Relaxed structures from a DFT study of the reaction ZnEt2 → ZnEt* + Et* (dissociative adsorption) on bare Pd(111)

They can include metastable forms and reference structures, such as a clean host or a free molecule. Learned potentials proposed many of the starting structures, and made any amorphous part.

A slab (C4H10Pd64Zn, net moment 23.1 μB), relaxed in r2SCAN+rVV10 with the first 32 atoms held:
79
Lattice="11.0037 0 0 -5.5019 9.5295 0 0 0 25" pbc="T T F"
Pd 0 1.589 6
Pd 2.751 1.589 6
Pd 5.503 1.589 6
Pd 8.254 1.589 6
Pd -1.375 3.971 6
Pd 1.375 3.971 6
Pd 4.127 3.971 6
Pd 6.878 3.971 6
Pd -2.751 6.354 6
Pd 0 6.354 6
Pd 2.751 6.354 6
Pd 5.503 6.354 6
Pd -4.127 8.736 6
Pd -1.376 8.736 6
Pd 1.375 8.736 6
Pd 4.127 8.736 6
Pd 1.375 0.794 8.246
Pd 4.127 0.794 8.246
Pd 6.878 0.794 8.246
Pd 9.629 0.794 8.246
Pd 0 3.177 8.246
Pd 2.751 3.177 8.246
Pd 5.503 3.177 8.246
Pd 8.254 3.177 8.246
Pd -1.375 5.559 8.246
Pd 1.375 5.559 8.246
Pd 4.127 5.559 8.246
Pd 6.878 5.559 8.246
Pd -2.751 7.942 8.246
Pd 0 7.942 8.246
Pd 2.751 7.942 8.246
Pd 5.503 7.942 8.246
Pd -1.366 2.383 10.47
Pd 1.381 2.38 10.477
Pd 4.131 2.379 10.476
Pd 6.874 2.383 10.469
Pd -2.747 4.764 10.475
Pd 0.005 4.766 10.474
Pd 2.755 4.772 10.495
Pd 5.505 4.766 10.471
Pd -1.368 7.146 10.475
Pd 1.39 7.14 10.503
Pd 4.117 7.138 10.501
Pd 6.876 7.146 10.477
Pd -5.5 9.527 10.477
Pd -2.746 9.524 10.475
Pd 0.008 9.526 10.481
Pd 2.753 9.526 10.483
Pd 0.005 1.588 12.742
Pd 2.76 1.579 12.731
Pd 5.513 1.585 12.744
Pd 8.26 1.626 12.716
Pd -1.366 3.977 12.732
Pd 1.379 3.957 12.728
Pd 4.137 3.954 12.721
Pd 6.884 3.974 12.73
Pd -2.742 6.355 12.729
Pd 0.009 6.354 12.732
Pd 5.511 6.353 12.733
Pd -4.119 8.737 12.736
Pd -1.367 8.734 12.736
Pd 4.146 8.734 12.746
Pd 1.372 8.727 12.762
Pd 2.762 6.33 12.9
Zn 8.214 0.111 14.677
C 2.796 6.075 14.928
H 2.42 5.059 15.084
H 4.895 5.564 15.169
H 2.051 6.798 15.272
H 4.545 7.297 15.342
C 4.159 6.292 15.534
H 5.331 9.4 16.213
H -0.633 1.563 16.252
C 8.702 0.199 16.573
H 4.103 6.168 16.625
C 10.171 0.588 16.705
H 8.041 0.93 17.045
H 2.993 8.751 17.017
H 10.477 0.646 17.755

A slab (C4H10Pd64Zn, net moment 23.1 μB), relaxed in r2SCAN+rVV10 with the first 32 atoms held:
79
Lattice="11.0037 0 0 -5.5019 9.5295 0 0 0 25" pbc="T T F"
Pd 0 1.589 6
Pd 2.751 1.589 6
Pd 5.503 1.589 6
Pd 8.254 1.589 6
Pd -1.375 3.971 6
Pd 1.375 3.971 6
Pd 4.127 3.971 6
Pd 6.878 3.971 6
Pd -2.751 6.354 6
Pd 0 6.354 6
Pd 2.751 6.354 6
Pd 5.503 6.354 6
Pd -4.127 8.736 6
Pd -1.376 8.736 6
Pd 1.375 8.736 6
Pd 4.127 8.736 6
Pd 1.375 0.794 8.246
Pd 4.127 0.794 8.246
Pd 6.878 0.794 8.246
Pd 9.629 0.794 8.246
Pd 0 3.177 8.246
Pd 2.751 3.177 8.246
Pd 5.503 3.177 8.246
Pd 8.254 3.177 8.246
Pd -1.375 5.559 8.246
Pd 1.375 5.559 8.246
Pd 4.127 5.559 8.246
Pd 6.878 5.559 8.246
Pd -2.751 7.942 8.246
Pd 0 7.942 8.246
Pd 2.751 7.942 8.246
Pd 5.503 7.942 8.246
Pd 5.498 0 10.469
Pd 8.264 0.002 10.467
Pd -1.37 2.382 10.472
Pd 1.38 2.389 10.496
Pd 4.129 2.384 10.473
Pd 6.881 2.382 10.476
Pd -2.744 4.764 10.474
Pd 0.014 4.754 10.496
Pd 2.741 4.757 10.508
Pd 5.5 4.763 10.476
Pd -4.124 7.142 10.475
Pd -1.37 7.145 10.477
Pd 1.38 7.142 10.482
Pd 4.126 7.143 10.481
Pd -5.497 9.526 10.478
Pd -2.748 9.527 10.476
Pd 0.003 1.575 12.727
Pd 2.761 1.573 12.726
Pd 5.507 1.59 12.732
Pd 8.262 1.594 12.732
Pd -1.372 3.969 12.728
Pd 4.132 3.972 12.733
Pd 6.884 3.971 12.729
Pd -0.01 6.34 12.741
Pd -2.745 6.352 12.734
Pd 5.506 6.354 12.736
Pd -4.119 8.726 12.733
Pd -1.366 8.733 12.743
Pd 4.13 8.736 12.742
Pd 1.385 8.774 12.707
Pd 2.765 6.354 12.768
Pd 1.38 3.948 12.903
Zn 1.375 7.247 14.67
C 1.328 3.696 14.932
H 0.939 2.682 15.075
H 0.576 4.424 15.247
H 3.412 3.169 15.251
H 3.073 4.901 15.419
C 2.668 3.899 15.591
H -1.122 8.284 15.996
H 5.588 0.02 16.154
C 0.862 7.547 16.536
C -0.246 8.596 16.572
H 2.564 3.77 16.679
H 0.533 6.591 16.951
H 1.75 7.868 17.084
H -0.581 8.788 17.598

A slab (C4H10Pd64Zn, net moment 23.1 μB), relaxed in r2SCAN+rVV10 with the first 32 atoms held:
79
Lattice="11.0037 0 0 -5.5019 9.5295 0 0 0 25" pbc="T T F"
Pd 0 1.589 6
Pd 2.751 1.589 6
Pd 5.503 1.589 6
Pd 8.254 1.589 6
Pd -1.375 3.971 6
Pd 1.375 3.971 6
Pd 4.127 3.971 6
Pd 6.878 3.971 6
Pd -2.751 6.354 6
Pd 0 6.354 6
Pd 2.751 6.354 6
Pd 5.503 6.354 6
Pd -4.127 8.736 6
Pd -1.376 8.736 6
Pd 1.375 8.736 6
Pd 4.127 8.736 6
Pd 1.375 0.794 8.246
Pd 4.127 0.794 8.246
Pd 6.878 0.794 8.246
Pd 9.629 0.794 8.246
Pd 0 3.177 8.246
Pd 2.751 3.177 8.246
Pd 5.503 3.177 8.246
Pd 8.254 3.177 8.246
Pd -1.375 5.559 8.246
Pd 1.375 5.559 8.246
Pd 4.127 5.559 8.246
Pd 6.878 5.559 8.246
Pd -2.751 7.942 8.246
Pd 0 7.942 8.246
Pd 2.751 7.942 8.246
Pd 5.503 7.942 8.246
Pd 0.004 0 10.476
Pd 2.757 0.001 10.475
Pd -1.371 2.377 10.47
Pd 1.379 2.384 10.476
Pd 4.127 2.384 10.474
Pd 6.88 2.381 10.475
Pd -2.753 4.769 10.471
Pd 0.004 4.767 10.483
Pd 2.756 4.778 10.497
Pd 5.504 4.764 10.472
Pd -4.122 7.148 10.477
Pd -1.369 7.145 10.48
Pd 1.39 7.139 10.505
Pd 4.122 7.143 10.495
Pd 0.006 9.525 10.476
Pd 2.752 9.528 10.473
Pd 0.004 1.589 12.741
Pd 2.756 1.586 12.736
Pd 5.505 1.585 12.729
Pd 8.255 1.583 12.731
Pd -1.402 3.95 12.72
Pd 1.396 3.96 12.74
Pd 4.131 3.966 12.729
Pd 6.876 3.967 12.732
Pd -2.745 6.348 12.743
Pd 5.518 6.354 12.724
Pd -4.115 8.737 12.732
Pd -1.371 8.732 12.735
Pd 1.379 8.732 12.735
Pd 4.142 8.744 12.726
Pd 0 6.359 12.763
Pd 2.773 6.362 12.899
Zn -0.087 4.715 14.677
C 3.007 6.451 14.928
H 4.083 6.589 15.073
H 2.721 5.445 15.25
H 2.476 8.538 15.223
H 1.116 7.411 15.405
C 2.19 7.539 15.574
H 0.262 2.119 16.206
H 1.841 2.886 16.17
C 0.199 4.271 16.563
C 0.867 2.904 16.667
H 2.353 7.523 16.662
H 0.809 5.063 17.006
H -0.779 4.287 17.051
H 1.029 2.618 17.713

A slab (C4H10Pd64Zn, net moment 23 μB), relaxed in r2SCAN+rVV10 with the first 32 atoms held:
79
Lattice="11.0037 0 0 -5.5019 9.5295 0 0 0 25" pbc="T T F"
Pd 0 1.588 6
Pd 2.751 1.588 6
Pd 5.502 1.588 6
Pd 8.254 1.588 6
Pd -1.376 3.971 6
Pd 1.376 3.971 6
Pd 4.127 3.971 6
Pd 6.878 3.971 6
Pd -2.751 6.354 6
Pd 0 6.354 6
Pd 2.751 6.354 6
Pd 5.502 6.354 6
Pd -4.127 8.736 6
Pd -1.376 8.736 6
Pd 1.376 8.736 6
Pd 4.127 8.736 6
Pd 1.376 0.794 8.246
Pd 4.127 0.794 8.246
Pd 6.878 0.794 8.246
Pd 9.629 0.794 8.246
Pd 0 3.177 8.246
Pd 2.751 3.177 8.246
Pd 5.502 3.177 8.246
Pd 8.254 3.177 8.246
Pd -1.376 5.56 8.246
Pd 1.376 5.56 8.246
Pd 4.127 5.56 8.246
Pd 6.878 5.56 8.246
Pd -2.751 7.942 8.246
Pd 0 7.942 8.246
Pd 2.751 7.942 8.246
Pd 5.502 7.942 8.246
Pd 2.755 0 10.474
Pd 5.509 0 10.477
Pd -1.371 2.384 10.478
Pd 1.377 2.375 10.469
Pd 4.13 2.385 10.476
Pd 6.883 2.38 10.473
Pd -2.747 4.763 10.478
Pd 0.002 4.767 10.48
Pd 2.756 4.765 10.474
Pd 5.503 4.765 10.478
Pd -4.121 7.146 10.475
Pd -1.373 7.148 10.478
Pd 1.376 7.147 10.478
Pd 4.136 7.158 10.487
Pd 2.761 9.523 10.5
Pd 5.495 9.524 10.495
Pd 0.007 1.591 12.731
Pd 2.76 1.589 12.731
Pd 5.506 1.589 12.73
Pd 8.252 1.59 12.73
Pd -1.372 3.969 12.749
Pd 1.378 3.95 12.73
Pd 4.135 3.968 12.748
Pd 6.884 3.97 12.733
Pd -2.742 6.349 12.734
Pd 5.51 6.347 12.731
Pd 2.774 6.362 12.717
Pd -4.11 8.732 12.725
Pd -1.367 8.733 12.735
Pd 1.377 8.737 12.745
Pd -0.006 6.357 12.76
Pd 4.136 8.737 12.875
Zn 1.376 5.561 14.674
C 4.141 8.733 14.917
H -0.286 1.073 15.204
H 4.205 7.671 15.172
H 3.15 9.119 15.172
H -4.753 9.158 15.231
C 10.765 0.018 15.505
H 4.125 5.075 15.824
H 3.242 3.57 16.012
C 3.376 4.567 16.439
C 2.062 5.341 16.496
H 5.2 9.525 16.603
H 2.194 6.341 16.917
H 1.304 4.823 17.086
H 3.808 4.44 17.438
